DFT results

With r2SCAN, we obtain for diffusion of interstitial argon in OsAl (space group No. 221) (at the highest saddle for diffusion in three dimensions, Ar next to 3 Os and 2 Al, host Os displaced off the lattice sites) (remark: rough, from a coarse k-mesh) a relaxation volume of 25.3 Å³.

With PBEsol on HSE06 geometries, we obtain for a nitrogen dopant on an oxygen site complexed with a vacant oxygen site in zirconium orthosilicate (ZrSiO4) (space group No. 141) (charge 0, spin 1/2, about Cs symmetry, nucleus: Zr with 1 N at 2.11 Å and 7 O at 2.14 to 2.34 Å, 3.55 Å from the atom with the most spin) (remark: this charge is never the stable one; the isotropic part lacks core polarization) an axial ⁹¹Zr hyperfine coupling b (A∥ = a + 2b) of -4.65 MHz.

Calculations on substitutional gold in cubic diamond (carbon) (charge 0, spin 3/2, about Td symmetry, nucleus: C with 4 C at 1.52 to 1.54 Å, 5.07 Å from the atom with the most spin, mean of 12 alike) with PBEsol on HSE06 geometries yield an isotropic ¹³C hyperfine coupling a of 1.97 MHz, an axial ¹³C hyperfine coupling b (A∥ = a + 2b) of 0.46 MHz and a net spin on the atom (in its Voronoi cell) of 0.008 electrons.

Calculations on a PtSSe/GaS van der Waals bilayer in AbbA AcB stacking, upper PtSSe layer with S facing GaS, Se facing vacuum and Pt in between (sites lettered from the bottom, anions in capitals, strained to a common lattice) with rev-vdW-DF2 (remark: not checked against measurements) yield an electrostatic potential step (vacuum above minus below) of 623.9 mV.

Calculations on diffusion of interstitial chlorine in vanadium mononitride (VN) (space group No. 187) (at rest Cl takes a site of N and pushes that atom out, at the highest saddle for diffusion along [001], Cl next to 2 N and 3 V, host N displaced off the lattice sites) with r2SCAN yield a Bader charge of Cl of -0.54 e and a Bader volume of Cl of 11.5 Å³.

With r2SCAN ΔSCF, we obtain for Sn on Ga's site next to interstitial H in zinc-blende GaAs (space group F-43m) (charge 0, atom: As with 3 Ga at 2.45 Å and 1 Sn at 2.83 Å, 2.8 Å from the defect) (remark: such values missed their lab check; one k-point can split like atoms by about 0.3 eV) a core-level As 3d binding-energy shift (relative to the perfect crystal) of -0.23 eV, an initial-state part of the As 3d shift (relative to the perfect crystal) of -0.12 eV and a final-state (screening) part of the As 3d shift (relative to the perfect crystal) of -0.11 eV.

Calculations on an O atom (bonded to 1 In and 2 Ga; 3.14 Å from the defect) at interstitial H (charge +1; as a hydroxyl; nearest metals Ga at 2.2 Å, Ga at 2.4 Å, Ga at 2.5 Å, In at 2.9 Å and Ga at 3.3 Å) in amorphous indium-gallium oxide (1:2 In:Ga) with LAK on r2SCAN geometries (remark: such values missed their lab check; a learned potential made the glass) yield a quadrupole coupling C_Q of ¹⁷O of 4.39 MHz.

With r2SCAN, we obtain for an In atom (with a share of the trapped electrons; neighbours O at 2.14, 2.18, 2.26 and 2.28 Å; nearest metal In at 2.90 Å; 1.95 Å from the defect) at an O vacancy (charge 0; the missing O was bonded to 4 In; nearest metals In at 1.9 Å, In at 1.9 Å, In at 2.3 Å, In at 2.4 Å and In at 3.8 Å) in amorphous indium-zinc oxide (5:1 In:Zn) (remark: not checked against measurements; a learned potential made the glass; it may ionize in a larger cell; with the core hole its sign may differ) an initial-state In 1s binding-energy shift (relative to its element's mean in the defect-free film) of 0.66 eV and an initial-state In 1s binding-energy shift (relative to the same atom without the defect) of 0.14 eV.